First-principles data

AlScO3 in P3m1 / LDA / direction-averaged hole mass mh (harmonic mean) 1.117 m0
O6 Pb1 Sr1 Ti2 in P4/mmm, at 5 GPa / GGA-PBE / direction-averaged hole mass mh (harmonic mean) 0.498 m0